Formula  Symmetry  Functional  Result
Na6 O1 Te2  P-3m1  r2SCAN+rVV10  ρ_calc 3.31 g/cm³; decomposition energy ΔE_d (compound minus competing phases) 13 meV atom⁻¹; crystal binding energy relative to isolated atoms 2.81 eV per atom
Ce1 Mo6 S8  R-3  r2SCAN+rVV10  ρ_calc 5.89 g/cm³; decomposition energy ΔE_d (compound minus competing phases) -57 meV atom⁻¹; crystal binding energy relative to isolated atoms 5.44 eV per atom; total density of states (TDOS) at E_F 0.38 per eV per atom
Li3Pd4Bi  I4/mmm  r2SCAN  ρ_calc 9.11 g/cm³; decomposition energy ΔE_d (compound minus competing phases) 25 meV atom⁻¹; crystal binding energy relative to isolated atoms 3.34 eV per atom; total density of states (TDOS) at E_F 0.43 per eV per atom
F2 O1 Se1  Pca2_1  r2SCAN+rVV10  ρ_calc 3.59 g/cm³; decomposition energy ΔE_d (compound minus competing phases) -40 meV atom⁻¹; crystal binding energy relative to isolated atoms 3.30 eV per atom